First-principles data

AlN [P63mc], V on Al's site at the threading mixed (a+c) dislocation, Burgers vector 1/3⟨11-23⟩, line along [0001], glide plane (1-100), lowest core structure found, one defect per 10.0 Å of line by r2SCAN (remark: this method missed its lab check in Si; may not be converged with the cell's size) -> segregation energy to the dislocation with EF at VBM + 0.9 eV, sign chosen so that positive means attraction 1.93 eV, segregation energy to the dislocation with EF at VBM + 3.58 eV, sign chosen so that positive means attraction 1.71 eV
tetragonal rutile tin dioxide, O vacancy defect paired with a Ga-for-Sn substitution, charge +2, spin 1/2, about Cs symmetry, nucleus: Sn with 6 O at 2.05 to 2.11 Å, 4.7 Å from the atom with the most spin, mean of 2 alike by PBEsol on HSE06 geometries (remark: the isotropic part lacks core polarization) -> isotropic component of the tin-119 hyperfine tensor 26.6 MHz, axial component b of the tin-119 hyperfine tensor (A∥ = A_iso + 2b) -0.88 MHz
ferroelectric orthorhombic hafnium oxide, C-for-O substitution paired with a C-for-O substitution, charge 0, at a 4-fold site of O, C1 symmetry, atom: the other of the defect's two C, with 1 C, 4 Hf and 2 O as neighbours by r2SCAN -> on-site force constant along the stiffest axis (all other atoms fixed) 44.1 eV/Å², middle eigenvalue of the on-site force-constant matrix with all other atoms held fixed 22.1 eV/Å², on-site force constant along the softest direction (all other atoms fixed) 7.37 eV/Å²
bare GaN(10-10) surface, reaction MeOH → OMe* + H* (dissociative adsorption), 0.99 nm² cell by rev-vdW-DF2//r²SCAN+rVV10 (remark: not checked against measurements) -> adsorption energy before reaction (negative if bound) -1.05 eV, energy of reaction, from isolated reactants to product -1.94 eV, reaction energy at the most stable site found, from separated reactants to product -2.19 eV
amorphous Ta2O5 with a surface OH concentration of 4.7 per nm², reaction O-H* + O-TaCl4* → (O)2TaCl3* + HCl (later ligand exchange; following O-H* + TaCl5 → O-TaCl4* + HCl; the grafted Ta is bonded to one O of the surface; one surface proton has also moved), 1.27 nm² cell by r²SCAN+rVV10 (remark: not checked against measurements; may be largely strain; one patch of a glass that a learned potential made) -> energy of reaction to the separated products 0.47 eV, ΔE_rxn (adsorbed products, before desorption) 0.48 eV
reaction Rh(CH2CHCH2)(CO)2* → Rh(CO)2* + CH2CHCH2* on Si-terminated MnP-type RhSi(011) (axes b < a < c) precovered with 7.6 I per nm², 1.58 nm² cell by r²SCAN+rVV10//rev-vdW-DF2 (remark: the same calculation in rev-vdW-DF2 missed its lab check on clean surfaces' barriers; an adsorbed state may be short-lived; the surface itself rearranges; the layer rearranges into a higher form than its reference, and a lower one may exist; only an estimate, as no saddle converged) -> ETS − EIS, with the adsorbed reactant as initial state 2.74 eV
alpha-alumina, Pt interstitial, charge -1, spin 1/2, about C1 symmetry by r²SCAN on HSE06 geometries (remark: this charge is never the stable one) -> total net spin on aluminum atoms 0.21 electrons, total net spin on oxygen atoms 0.57 electrons, total net spin on platinum atoms 0.21 electrons
A-lanthanum oxide, Sr-for-La substitution paired with a Si-for-La substitution, charge -2, atom: O with 1 Si at 1.71 Å, 2 La at 2.50 to 2.57 Å and 1 Sr at 2.75 Å, 1.7 Å from the defect by r²SCAN ΔSCF (remark: such values missed their lab check) -> oxygen 1s core-electron binding energy minus its value at the same site in the defect-free lattice 0.49 eV, ΔEB(O 1s) relative to the perfect-crystal O site average 0.62 eV, initial-state contribution to the O 1s core-level shift relative to the same site in the perfect crystal 0.21 eV, screening contribution to the O 1s binding-energy shift with respect to the corresponding site in the pristine crystal 0.28 eV
Ge(100)-(2×1), with one H on each dimer atom, reaction Ge-H* + SiH2Cl2 → Ge-SiH2Cl* + HCl (ligand exchange on a hydrogen-ended surface), 1.28 nm² cell by r²SCAN+rVV10 -> r(Si-Ge), bond formed, in the product geometry 2.37 Å
gaseous ZrH3Cl by ωB97X-D3(BJ) -> permanent dipole moment 0.73 D
amorphous InZnO_x (In/Zn = 1/5), Zn atom (with a share of the trapped electrons; neighbours O at 1.97, 2.03 and 2.10 Å; nearest metal Zn at 2.56 Å; 1.56 Å from the defect) at an O vacancy (charge 0; the missing O was bonded to 4 Zn; nearest metals Zn at 1.6 Å, Zn at 1.7 Å, Zn at 1.8 Å, Zn at 2.5 Å and In at 3.0 Å) by LAK on r²SCAN geometries (remark: such values missed their lab check; a learned potential made the glass; it may ionize in a larger cell) -> ⁶⁷Zn C_Q 14.3 MHz, electric-field-gradient (EFG) asymmetry η 0.73
HfZrO4 [P21], Pd on Zr's site, an ordered alloy by r²SCAN with HSE06 band edges (remark: the carriers may be the host's own; a charge may not be stable; a further charge may be stable) -> highest thermodynamically stable charge state 3 e
bilayer of GaSe-type GaInTe2 (Te-In-Ga-Te from the bottom) on GaSe-type GaInTe2 (Te-Ga-In-Te from the bottom) in AbbA BaaB stacking, sites lettered from the bottom, anions in capitals by rev-vdW-DF2 (remark: not checked against measurements; sensitive to the choice of valence shells) -> vdW gap d_vdW (atomic plane to atomic plane) 3.329 Å
amorphous In-Zn oxide (In:Zn = 1:2), O atom (neighbours Zn at 1.93 Å (which has 3 O), Zn at 2.01 Å (4 O), In at 2.18 Å (6 O), In at 2.20 Å (5 O); 2.59 Å from the defect) at an O vacancy (charge +2; the missing O was bonded to 3 In and 1 Zn; nearest metals In at 2.2 Å, Zn at 2.2 Å, In at 2.5 Å, In at 2.5 Å and Zn at 3.2 Å) by r2SCAN (remark: not checked against measurements; a learned potential made the glass; includes a lasting rearrangement of the glass; without the cell's charged background, about 0.2 eV higher per unit of positive charge; with the core hole its sign may differ) -> O 1s binding energy shift without final-state effects, relative to the O average in the defect-free film 0.29 eV, defect-induced initial-state shift in the O 1s binding energy of the same atom 0.58 eV
Cl/Si(100)-(2×1) (1 ML, one Cl per dimer atom), Ta atom (in F5Ta; bonded to 5 F, and to Cl of the surface) of reacted TaF5 (turned into ClF5Ta (with Cl from the slab, on Si)), coverage 0.85 per nm² by r²SCAN on r²SCAN+rVV10 geometries (remark: other products may be lower) -> net Bader charge of the tantalum atom in the ground state 3.03 e
bare Ga2O3(010) in its β phase, ordered monolayer of the phosphonic acid C12H27O3P (R-PO(OH)2 → RPO3H* + H*, R = dodecyl, H* on a surface anion), 2.91 molecules per nm², 2 per cell by rev-vdW-DF2 (remark: this kind of calculation missed its lab check; such tilts were far too large; protons moved, so the layer isn't quite the equation's product; includes a rearrangement of the surface) -> mean tilt angle θ of the tails relative to the surface normal 58.5 deg
ordered In0.25Al0.75As [P-43m], Ti-for-In substitution, an ordered alloy by DD-RSH-CAM (remark: less sure for a partly filled d or f shell; this method missed its lab check) -> (0/1+) donor level above the valence band 0.39 eV, (0/1+) donor level below the conduction band 1.87 eV, (1-/0) acceptor level above the valence band 1.52 eV, (1-/0) acceptor level below the conduction band 0.74 eV
amorphous In-Ga-Zn-O (In:Ga:Zn = 1:3:2), O atom (bonded to 2 In and 1 Ga; 3.02 Å from the defect) at an O vacancy (charge +2; the missing O was bonded to 1 In and 2 Ga; nearest metals In at 2.2 Å, Ga at 2.4 Å, Ga at 2.8 Å, Ga at 2.9 Å and Zn at 3.0 Å) by HSE06 on r²SCAN geometries (remark: such values missed their lab check; a learned potential made the glass) -> ¹⁷O quadrupolar coupling constant C_Q 4.85 MHz
clean Mo(110), band of the rock of CH3 bonded to N (2 modes per cell) at the reacting site after the step NMe2* → NMe* + CH3* (earlier: NMe2 is adsorbed alone), 1.1 nm² cell by PBEsol (remark: such values missed their lab check in r2SCAN+rVV10; the product may have lower forms) -> harmonic vibrational frequency (intensity-weighted average) 1054 cm⁻¹
reaction Cu(Me-amd)* → Cu* + Me-amd* on Al-terminated θ-CuAl2(001) precovered with 2.2 Me-amd per nm², 1.83 nm² cell, Me-amd: N,N'-dimethylacetamidinate by RPBE//rev-vdW-DF2 (remark: the layer has a lower arrangement that the search missed; the saddle has no imaginary mode on a rigid slab; the surface itself rearranges; the clean surface was searched harder than the layer; the clean surface's cell may differ in width; the top lies below the separated reactants or products) -> change in transition-state energy from the clean surface, with both energies relative to the gas 0.91 eV
Mo-site Zr next to a S-site O in an unsupported 2H-MoS2 monolayer by rev-vdW-DF2 (remark: a lower bound, as the guest's own compounds aren't counted; not checked against measurements) -> formation energy of the uncharged defect under molybdenum-rich conditions, with zirconium from hexagonal close-packed zirconium and oxygen from O2 gas -3.49 eV, formation energy of the uncharged defect under sulfur-rich conditions, with zirconium from hexagonal close-packed zirconium and oxygen from O2 gas -4.83 eV
reaction Rh(cod)(Cp)* → Rh(Cp)* + cod* on Rh(111) precovered with 7.6 O per nm², 1.57 nm² cell, cod: 1,5-cyclooctadiene by optB88-vdW//rev-vdW-DF2 (remark: the same calculation in rev-vdW-DF2 missed its lab check on clean surfaces' barriers; the layer rearranges into a higher form than its reference, and a lower one may exist; the layer has a lower arrangement that the search missed; the saddle has no imaginary mode on a rigid slab; the search may have missed a lower arrangement of the layer; DFT didn't follow the whole path) -> ETS − EIS, with the adsorbed reactant as initial state 1.83 eV
Ag/W(110) (single adatom, 3% biaxial tensile strain) by r²SCAN+rVV10 -> shortest adatom–W bond length at the global-minimum site 2.72 Å, adatom z coordinate at its ground-state site, with the clean surface's topmost atom at z = 0 2.12 Å, Bader charge at the lowest-energy site -0.23 e, adatom local spin magnetic moment, magnitude, by Hirshfeld analysis at the energetically most favourable site 0.00 Bohr magnetons
amorphous In-Ga-Zn-O (In:Ga:Zn = 3:1:2), O atom (neighbours Ga at 1.88 Å (which has 4 O), In at 2.08 Å (5 O), Zn at 2.16 Å (4 O), In at 2.28 Å (6 O); 2.06 Å from the defect) at an O vacancy (charge +2; the missing O was bonded to 1 In, 1 Ga and 1 Zn; nearest metals Zn at 1.8 Å, Ga at 2.0 Å, In at 2.6 Å, In at 3.3 Å and In at 3.4 Å) by r2SCAN (remark: such values missed their lab check; a learned potential made the glass; the structure isn't a minimum in HSE06) -> ¹⁷O quadrupolar coupling constant C_Q 3.49 MHz, electric-field-gradient (EFG) asymmetry η 0.72